Simulation summary

Within r2SCAN meta-GGA, ordered Hf0.5Ti2.5N2 (space group #12) is found to have a shear modulus of elasticity of 125 GPa and a Young's modulus of 313 GPa.